First-principles data

AgPt8 (space group I4/mmm, no. 139) by DFT (r2SCAN) -> D(E) averaged from about 0.2 eV below to about 0.2 eV above EF 1.284 states/eV per atom
WSSe (space group P3m1, no. 156), ε_biax = +0.75% in the (0001) plane by GFN1-xTB (tight binding) (remark: doubtful: it relaxed to a cell whose proportions differ from the given one's by over 8%) -> conduction-band effective mass 0.56 m_e
RaCr2Bi2 (space group I4/mmm), at 0.5 GPa by DFT-PBEsol -> D(E) averaged from about 0.2 eV below to about 0.2 eV above EF 0.608 states/eV per atom, largest single-site spin moment (m_max) 3.446 μ_B
W3NbSe7Te (space group P3m1, no. 156) by rVV10 -> D(E) averaged from about 0.4 eV below to about 0.4 eV above EF 0.289 states/eV per atom